Calculated properties

[optB88-vdW//rev-vdW-DF2] decomposition of adsorbed CCC to adsorbed C2 and adsorbed atomic carbon on the Ru(0001) surface (remark: not checked against measurements): reaction energy at infinite separation of the adsorbed species = -0.25 eV